{"formula": "YCo5Ge3", "sg": "Cmcm", "xc": "DFT-r2SCAN", "cell volume per atom [Å³ per atom]": 14.6}
{"formula": "niobium trisulfide-HP", "sg": "P21/m, #11", "xc": "r2SCAN+rVV10", "modulus of rigidity [GPa]": 30.4, "elastic modulus [GPa]": 75.0, "lateral contraction ratio ν": 0.23, "crystal density [g/cc]": 4.16, "B [GPa]": 40.5, "universal anisotropy factor AU": 2.2, "measured": "NbS3 (distorted ZrSe3 type, P-1): density 4.143 g/cm³"}
{"formula": "SrAg2F11", "sg": "I4/mcm, #140", "xc": "DFT-r2SCAN", "stiffness coefficient c11 [GPa]": 74.7, "stiffness coefficient c12 [GPa]": 51.4, "stiffness coefficient c13 [GPa]": 31.0, "stiffness coefficient c33 [GPa]": 52.5, "stiffness coefficient c44 [GPa]": 23.0, "stiffness coefficient c66 [GPa]": 26.7}
{"formula": "K2Lu(CO3)(PO4)", "sg": "P21/m, #11", "xc": "DFT-r2SCAN", "K 3p PDOS per atom integrated over occupied states": 6.0, "K 3p-band center vs. VBM (occupied states) [eV]": -11.66, "Lu 5d PDOS per atom integrated over occupied states": 1.2, "Lu 5d-band center vs. VBM (occupied states) [eV]": -3.73, "Lu 4f PDOS per atom integrated over occupied states": 14, "Lu 4f-band center vs. VBM (occupied states) [eV]": -2.17}